Calculated properties

diamond cubic Si (Fd-3m), Ge on Si's site next to interstitial C, charge -1, spin 1/2, about Cs symmetry, nucleus: Ge with 4 Si at 2.41 to 2.47 Å, part of the defect, 3.97 Å from the atom with the most spin / DD-PBE0 on HSE06 geometries / spin density integrated over the atom's Voronoi cell: 0.003 electrons
ligand-exchange equilibrium [Co(C2H7NO)(H2O)4]²⁺ + C2H7NO ⇌ [Co(C2H7NO)2(H2O)2]²⁺ + 2 H2O in water, ligand, in any protonation state: ethanolamine / LC-ωPBE-D3(BJ)/SMD//B3LYP-D4 with no outer waters (remark: the same calculation in ωB97M-V/SMD missed its lab check; the method's mean absolute error on like measurements is 8.8 log units) / log K for binding at 25 °C: 7.4
amorphous SiO2 with 4.1 Si-CH3 groups/nm², surface Si atom (bonded to 2 O and C, and to Cl of the adsorbate; 1.9 Å below the adsorbate-free surface's top heavy atom) beside reacted BCl3 (split into CH3BCl2 (with CH3 from the slab, with no bond to the surface) and Cl (on Si)), surface coverage 0.69 nm⁻² / PBEsol ΔSCF on r2SCAN+rVV10 geometries (remark: its lab check passed, but had no case like this; one small patch, and a learned potential made the glass; other products may be lower) / Si 2p3/2 core-level binding energy (CLBE, from the surface's pre-adsorption vacuum level, aligned to one measured peak): 107.32 eV / Si 2p3/2 core-level shift with respect to the substrate line: -0.51 eV
clean Ru(0001), reaction RuO4 → RuO3* + O* at a full inhibitor layer of pivalic acid (bound by tBuCOOH → C5H9O2* + ½ H2; 3.8 per nm²), less one molecule per cell,, 1.57 nm² slab cell, gas phase at 10 Pa / transition-state theory on rev-vdW-DF2//r2SCAN+rVV10 (remark: not checked against measurements; an unconfirmed saddle; other bonds change too; with estimated vibrations) / log10(net TOF / s⁻¹) at 150 °C, without competing reactions: 4.3 / log10(net TOF / s⁻¹) at 250 °C, without competing reactions: 4.3 / log10(net TOF / s⁻¹) at 350 °C, without competing reactions: 4.2
clean Ir(111), Mg atom (bonded to 4 C, and to 3 Ir of the surface) of intact adsorbed MgCp2, surface coverage 0.98 nm⁻² / PBEsol ΔSCF on r2SCAN+rVV10 geometries (remark: its lab check passed, but had no case like this; partly dissociated, with a bond stretched by over 18%; its calibration, in a metal, may not carry over) / Mg 2p3/2 XPS peak position on a Fermi-referenced binding-energy scale calibrated with one measured line: 50.22 eV
diamond-cubic Ge (Fd-3m), F migration by the interstitial mechanism, path: the lowest for long-range travel, charge -1 / DFT-r2SCAN (remark: this method missed its lab check) / pressure derivative of the migration barrier, dE_m/dP: 2.6 Å³ / rate of change of the diffusion barrier with equibiaxial tensile strain in the (001) plane: -15 meV/% / minimum strain derivative of the migration barrier over orientations, uniaxial stress along [110] (tensile strain positive): -40 meV/% / highest change in migration barrier per unit tensile strain over all orientations, uniaxial stress along [110]: 25 meV/%
gas-phase dissociation RuCpEt(CO)⁻ (rearranged) → RuEt(CO) + Cp⁻ / ωB97M-V//ωB97X-D3(BJ) (remark: not checked against measurements) / dissociation energy at 0 K: 3.02 eV
Bi-substituted SnO2 (P42/mnm, 2.08% of the Sn sublattice, dopant concentration 5.7×10²⁰ cm⁻³), without spin-orbit coupling, periodic arrangement of neutral dopant atoms, undoped bulk r2SCAN cell dimensions / DFT-r2SCAN (remark: not checked against measurements; its carriers are neither clearly free nor bound) / magnetic moment per impurity atom: 0.93 μ_B / magnetisation projected onto the Bi atom: 0.24 μ_B / magnetic moment on the neighbours of Bi: 0.53 μ_B
body-centered cubic Ta, point defect Rh_Ta / RPBE (remark: the same calculation in PBEsol missed its lab check) / triply degenerate eigenvalue of the elastic dipole tensor (> 0 for dilatation of the crystal): -6.2 eV
perovskite CaTiO3 with 2 Zr for Ti in 8 formula units, one quasi-random cell, stress-free / DFT-PBEsol (remark: not checked against measurements) / ΔE_f w.r.t. 0.75 CaTiO3 + 0.25 CaZrO3 (both perovskite): 61.1 meV per formula unit
amorphous InGaZnO4 of low density (4.75 g/cm³), In atom (neighbours O at 2.06, 2.10, 2.11, 2.15 and 2.41 Å; nearest metal In at 3.09 Å; 2.15 Å from the defect) at an O vacancy (charge +1; the missing O was bonded to 3 In; nearest metals In at 2.1 Å, In at 2.3 Å, In at 2.5 Å, Ga at 3.2 Å and Zn at 3.6 Å) / HSE06 on r2SCAN geometries (remark: a learned potential made the glass; it may ionize in a larger cell; this form is never the stable one in HSE06) / s-orbital spin population in the atom's PAW sphere: 0.030 electrons / atomic p spin population (PAW sphere): 0.011 electrons / d-orbital spin population in the atom's PAW sphere: 0.003 electrons
an O vacancy in amorphous In-Ga oxide (In:Ga = 1:5), 180-atom sample no. 6, Fermi level at the conduction band minimum, against ½O2 / DFT-HSE06 (remark: a learned potential made the glass; not checked against measurements) / E_form (q = 0, most stable site): 2.33 eV